Simulation summary

CsScBr4 in C2/c by r²SCAN+rVV10 -> volume 36.2 Å^3/atom
ordered YSe0.5S0.5 in R3m by r2SCAN meta-GGA -> interband imaginary permittivity ε″ at 3 eV 2.7, interband imaginary permittivity ε″ at 5 eV 5.8
SrBi(BO3)2 in C2/c by r2SCAN meta-GGA -> per-atom electron population of the occupied O(2p) states 5.0, centre of gravity of the occupied O 2p states with respect to the Fermi energy -3.68 eV
MnCo2Ru in P4/mmm by r2SCAN meta-GGA -> reflectance at a wavelength of 450 nm 69 %, reflectance at a wavelength of 550 nm 70 %, reflectance at a wavelength of 633 nm 67 %, reflectance at a wavelength of 650 nm 66 %
KCuP2O6 in C2/c by r2SCAN meta-GGA -> volume 14.4 Å^3/atom
double perovskite LiBa2IO6 by r²SCAN shifted to the HSE06 gap -> static index of refraction (electronic only) 1.88, optical permittivity ε_opt 3.53, n at 589 nm 1.91, Abbe value 47, direct absorption edge (α = 1 μm⁻¹) 4.94 eV, calculated energy difference ΔE (absorption onset minus band gap) 0.73 eV
ThTl3 in Pm-3m by r2SCAN meta-GGA -> interband imaginary permittivity ε″ at 0.5 eV 58, interband imaginary permittivity ε″ at 0.75 eV 45, interband imaginary permittivity ε″ at 1 eV 38, interband imaginary permittivity ε″ at 1.25 eV 33, interband imaginary permittivity ε″ at 1.5 eV 31, interband imaginary permittivity ε″ at 2 eV 16
Ta3CP in Cmcm by r2SCAN meta-GGA -> unscreened intraband plasma energy 4.97 eV, smallest eigenvalue of the unscreened plasma frequency tensor 3.94 eV, lowest bulk plasmon energy 22.47 eV, −ε_1/ε_2 at 633 nm 0.09, absorptance averaged over the solar spectrum in the opaque limit 38 %, VLT (10 nm film) 27 %
C9H12N2O5 in P21 by HSE06 hybrid DFT -> calculated lowest direct bandgap 4.08 eV, calculated fundamental gap including spin–orbit effects 3.94 eV
Cu3OF5 in P21 by r2SCAN meta-GGA -> Cu–O nearest-neighbor distance 1.85 angstrom, Cu–F nearest-neighbor distance 1.92 angstrom
C24H16N8O12 in P-1 by r²SCAN+rVV10 -> a-axis hole mass m_h,a 41 m_0
CaCu5-type YCu5 by r2SCAN meta-GGA -> per-atom electron population of the occupied Y(4d) states 2.2, centre of gravity of the occupied Y 4d states with respect to the Fermi energy -2.83 eV, per-atom electron population of the occupied Cu(3d) states 9.7, centre of gravity of the occupied Cu 3d states with respect to the Fermi energy -3.25 eV
SrAgScS3 in P21/m by r2SCAN meta-GGA -> G-modulus 29.2 GPa, modulus of elasticity in tension 75.0 GPa, Poisson's ratio 0.29, density 4.27 g/cm3, K 56.0 GPa, elastic anisotropy index Aᵁ 1.3
CuMg30AlO32 in P4/mmm by r2SCAN meta-GGA -> rate of change of the band gap with pressure 35.9 meV/GPa, calculated band gap volume deformation potential -6.02 eV, K 168 GPa
Pt8Sn in I4/mmm by r2SCAN meta-GGA -> volume 15.7 Å^3/atom
KAgThCl6 in P-31c by r²SCAN+rVV10 -> Th–Cl nearest-neighbor distance 2.70 angstrom, Ag–Cl nearest-neighbor distance 2.75 angstrom, K–Cl nearest-neighbor distance 3.07 angstrom
Mn2(SO3)(OH)2 in Pnma by HSE06 hybrid DFT -> calculated E_gap 5.06 eV
K2NF7 in P-1 by HSE06 hybrid DFT -> largest magnitude of the magnetisation integrated over one F-centred atomic sphere 0.49 Bohr magnetons
C7H5Cl2NO in Cc by r²SCAN+rVV10 -> electron DOS effective mass 6.2 m_0, effective density of states in the conduction band at 300 K 3.8e+20 cm^-3, energy distance from the lowest conduction band to the next 0.00 eV, effective mass (holes) 6.4 m_0, hole density-of-states effective mass 6.0 m_0, 300 K effective density of valence-band states N_V 3.7e+20 cm^-3
CrTiV2O6 in R3 by r2SCAN meta-GGA -> Neel temperature 409 K, MFA critical temperature T_c 644 K, θ_CW -345 K, spin-wave bandwidth 146 meV, maximum magnon velocity v_max 27 km/s
MgIn2Te4 in I-42m by r²SCAN+rVV10 -> ratio of bulk to shear moduli (K/G) 2.00, speed of sound (longitudinal) 3.06 km/s, shear-wave speed c_s 1.68 km/s, average sound velocity 1.87 km/s, characteristic Debye temperature Θ 170 K, minimum lattice thermal conductivity 0.33 W m⁻¹ K⁻¹
FePaV2O6 in P1 by r²SCAN+U -> E_form -2.69 eV/atom
CsGdBeTe3 in Cmcm by r²SCAN+rVV10 -> Neel temperature 5.3 K, MFA critical temperature T_c 13 K, θ_CW -12 K, spin-wave bandwidth 1.0 meV, maximum magnon velocity v_max 0.73 km/s
TlGa3I4 in Cmmm by r²SCAN+rVV10 -> E_form -0.37 eV/atom